Calculations on ZrTi2Ni4Sb4 (I-42m) with r2SCAN yield a valence-band hole effective mass within the ab plane of 1.1 m_e and a mh* along c of 1.5 m_e.
Calculations on vanadyl trifluoride (P4_1) with r2SCAN yield a valence-band hole effective mass within the ab plane of 10 m_e and a mh* along c of 5.0 m_e.
Calculations on niobium dioxide (I4_1/a) with r2SCAN yield a valence-band hole effective mass within the ab plane of 20 m_e and a mh* along c of 1.5 m_e.
Calculations on MgMnSc2O6 (R-3) with r2SCAN+U yield a valence-band hole effective mass within the ab plane of 5.7 m_e and a mh* along c of 1.7 m_e.
Calculations on MgV2I6 (C2/m) with r2SCAN+U+rVV10 yield a hole effective mass along the b axis of 2.8 m_e and a mh* along c of 3.8 m_e.
With r2SCAN+rVV10, we obtain for Ca2PbMgBr8 (P2/m) a hole effective mass along the b axis of 0.61 m_e, a mh* at 10° from [10−1] of 0.68 m_e and a mh* at 14° from [101] of 3.5 m_e.
With r2SCAN, we obtain for Na3Ta3WN8 (R-3m) a valence-band hole effective mass within the ab plane of 0.27 m_e and a mh* along c of 12 m_e.
With r2SCAN+U+rVV10, we obtain for MgFeCl5 (C2/c) a mh* along c of 5.5 m_e, a mh* (⊥ bc plane) of 12 m_e and a hole effective mass along the b axis of 42 m_e.